Simulation summary

NdScOS2 (P4/nmm, no. 129) by DFT (PBEsol) -> formation enthalpy -2.48 eV/atom
CaSnCd2O4 (Aem2, no. 39) by r2SCAN meta-GGA (remark: doubtful: it includes the strain energy of another functional's geometry) -> formation enthalpy -1.70 eV/atom
SrCdCu2As2 (P-3m1) by HSE06 hybrid DFT (remark: doubtful: it includes the strain energy of another functional's geometry) -> formation enthalpy -0.51 eV/atom
RuCo6Ag3 (P3m1, no. 156) by HSE06 hybrid DFT (remark: doubtful: it includes the strain energy of another functional's geometry) -> formation enthalpy 0.12 eV/atom
Ti4Ru2CoCu (Amm2, no. 38) by DFT (PBEsol) -> formation enthalpy -0.47 eV/atom
Cs3KRb2O6 (Imm2, no. 44) by SevenNet-l3i5 (machine-learned potential) -> formation enthalpy -1.02 eV/atom
Zr5Fe (C2/m, no. 12) by SevenNet-l3i5 (machine-learned potential) -> formation enthalpy -0.05 eV/atom
LiCu2F6 (P321, no. 150) by DFT (PBEsol) (remark: doubtful) -> formation enthalpy -1.75 eV/atom
ordered MnCo2Si0.5Ge0.5 (P4/mmm, no. 123) by HSE06 hybrid DFT (remark: doubtful: it includes the strain energy of another functional's geometry) -> formation enthalpy -0.32 eV/atom
Cu3Ge (I4/mmm, no. 139) by r2SCAN meta-GGA -> formation enthalpy 0.03 eV/atom
GdCoAl5 (P4/mmm, no. 123) by DFT (PBEsol) -> formation enthalpy -0.48 eV/atom
Sr4SnS5 (I4/m, no. 87) by MS-PBEl (remark: doubtful: it includes the strain energy of another functional's geometry) -> formation enthalpy -1.83 eV/atom
Ca2Sc3Se6 (C2/m, no. 12) by r2SCAN+D3(BJ)-ATM -> formation enthalpy -2.12 eV/atom
Heusler TiRu2Al (Fm-3m, no. 225) by MACE-MPA-0 (machine-learned potential) -> formation enthalpy -0.78 eV/atom
HfGe7N8O4 (Imm2, no. 44) by DFT (PBEsol) -> formation enthalpy -0.57 eV/atom
SrCu2CdSb2 (P-3m1, no. 164) by r2SCAN meta-GGA -> formation enthalpy -0.38 eV/atom